{"formula": "Bi3Sb3Se2STe6", "case": "two-dimensional (2D) nanosheet", "xc": "HSE06 hybrid DFT", "remark": "doubtful", "ionization energy [eV]": 6.25}
{"formula": "GaS", "case": "sheet", "xc": "revPBE+D3(BJ)", "ionization energy [eV]": 6.25}
{"formula": "NiClI", "case": "two-dimensional (2D) nanosheet, strained +2.4% along both in-plane axes", "xc": "DFT (PBEsol)", "remark": "doubtful", "ionization energy [eV]": 4.94}
{"formula": "Sn3Se5S", "case": "two-dimensional (2D) nanosheet", "xc": "DFT (PBEsol)", "remark": "doubtful", "ionization energy [eV]": 6.04}
{"formula": "HfTiAs2Br2", "case": "two-dimensional (2D) nanosheet, strained +4% along both in-plane axes", "xc": "HSE06 hybrid DFT", "remark": "doubtful", "ionization energy [eV]": 5.95}
{"formula": "ZrMoS4", "case": "two-dimensional (2D) nanosheet, strained +3.6% along both in-plane axes", "xc": "DFT (PBE)", "ionization energy [eV]": 6.25}
{"formula": "SnSeTe", "case": "two-dimensional (2D) nanosheet", "xc": "r2SCAN meta-GGA", "remark": "doubtful", "ionization energy [eV]": 5.29}
{"formula": "Sb2Te2Se", "case": "two-dimensional (2D) nanosheet, strained +1% along both in-plane axes", "xc": "HSE06@PBE", "ionization energy [eV]": 5.22}